First-principles data

WC gives vacancy-ordered double perovskite Cs₂PdI₆ (on the lattice of Rb2PdI6) (remark: doubtful) an isotropic shear modulus μ (Hill approximation) of 4.90 GPa, an E_VRH of 13.57 GPa, an elastic stiffness coefficient c11 of 21.01 GPa, an elastic stiffness coefficient c12 of 19.16 GPa, an elastic stiffness coefficient c44 of 12.24 GPa and a Hill-averaged Poisson ratio of 0.386.
DFT-LDA gives ordered InAs₀.₅Sb₀.₅ (space group P4̄m2, no. 115) an isotropic shear modulus μ (Hill approximation) of 24.59 GPa, an E_VRH of 63.75 GPa, an elastic stiffness coefficient c11 of 89.93 GPa, an elastic stiffness coefficient c12 of 25.46 GPa, an elastic stiffness coefficient c13 of 41.06 GPa and an elastic stiffness coefficient c33 of 74.36 GPa.
PET-OMat-S (machine-learned potential) predicts that Ta₂Nb₂C₃ (space group I4/mmm, no. 139) has an isotropic shear modulus μ (Hill approximation) of 144.4 GPa, an E_VRH of 366.9 GPa, an elastic stiffness coefficient c11 of 542.3 GPa, an elastic stiffness coefficient c12 of 129.8 GPa, an elastic stiffness coefficient c13 of 142.5 GPa and an elastic stiffness coefficient c33 of 480.9 GPa.
MACE-MPA-0+D3(BJ) (machine-learned potential) predicts that titanium orthosilicate (space group F4̄3m, no. 216) has an isotropic shear modulus μ (Hill approximation) of 25.99 GPa, an E_VRH of 72.09 GPa, an elastic stiffness coefficient c11 of 127.8 GPa, an elastic stiffness coefficient c12 of 95.69 GPa, an elastic stiffness coefficient c44 of 35.91 GPa and a Hill-averaged Poisson ratio of 0.387.
PET-OMat-S (machine-learned potential) gives Ni₃Zn₃GaPb (space group Amm2, no. 38) an isotropic shear modulus μ (Hill approximation) of 26.48 GPa, an E_VRH of 72.28 GPa, a Hill-averaged Poisson ratio of 0.365, a polycrystalline P-wave velocity of 3.673 km s⁻¹, a S-wave velocity of the polycrystalline material of 1.695 km s⁻¹ and a Debye temperature from elastic constants of 232.5 K.
SevenNet-0 (machine-learned potential) gives MgZn₂S₂Se (space group P3m1, no. 156) an isotropic shear modulus μ (Hill approximation) of 24.19 GPa, an E_VRH of 63.97 GPa, an elastic stiffness coefficient c11 of 94.16 GPa, an elastic stiffness coefficient c12 of 46.51 GPa, an elastic stiffness coefficient c13 of 37.73 GPa and an elastic stiffness coefficient c33 of 107.4 GPa.
CHGNet 0.3.0 (machine-learned potential) predicts that half-Heusler NiMnSb (space group F4̄3m, no. 216) has an isotropic shear modulus μ (Hill approximation) of 24.98 GPa, an E_VRH of 68.50 GPa, an elastic stiffness coefficient c11 of 124.3 GPa, an elastic stiffness coefficient c12 of 70.90 GPa, an elastic stiffness coefficient c44 of 23.90 GPa and a Hill-averaged Poisson ratio of 0.371.
PET-OMAD-S+D3(BJ) (machine-learned potential) gives SbAlSe₂Te (space group R3m, no. 160) (on the lattice of SbScSe2Te) an isotropic shear modulus μ (Hill approximation) of 18.53 GPa, an E_VRH of 47.83 GPa, an elastic stiffness coefficient c11 of 73.65 GPa, an elastic stiffness coefficient c12 of 30.30 GPa, an elastic stiffness coefficient c13 of 23.05 GPa and an elastic stiffness coefficient c33 of 50.65 GPa.
PET-OMat-S (machine-learned potential) gives Mn₂PdPtNi₄ (space group Pmm2, no. 25) an isotropic shear modulus μ (Hill approximation) of 81.00 GPa, an E_VRH of 207.8 GPa, a Hill-averaged Poisson ratio of 0.282, a polycrystalline P-wave velocity of 5.008 km s⁻¹, a S-wave velocity of the polycrystalline material of 2.757 km s⁻¹ and a Debye temperature from elastic constants of 393.3 K.
DFT-LDA gives ZrSSe (space group P3̄m1, no. 164) an isotropic shear modulus μ (Hill approximation) of 27.72 GPa, an E_VRH of 67.45 GPa, an elastic stiffness coefficient c11 of 128.8 GPa, an elastic stiffness coefficient c12 of 24.61 GPa, an elastic stiffness coefficient c13 of 10.82 GPa and an elastic stiffness coefficient c33 of 49.01 GPa.
GFN1-xTB (tight binding) gives ordered GaP₀.₅As₀.₂₅Sb₀.₂₅ (space group Pmm2, no. 25) an isotropic shear modulus μ (Hill approximation) of 31.53 GPa, an E_VRH of 81.02 GPa, a Hill-averaged Poisson ratio of 0.285, an empirical-model Hv of 4.761 GPa, a polycrystalline P-wave velocity of 4.777 km s⁻¹ and a S-wave velocity of the polycrystalline material of 2.620 km s⁻¹.
SevenNet-l3i5 (machine-learned potential) gives RuRhCo₂ (space group P3m1, no. 156) an isotropic shear modulus μ (Hill approximation) of 79.57 GPa, an E_VRH of 215.6 GPa, an elastic stiffness coefficient c11 of 341.9 GPa, an elastic stiffness coefficient c12 of 198.1 GPa, an elastic stiffness coefficient c13 of 182.8 GPa and an elastic stiffness coefficient c33 of 427.4 GPa.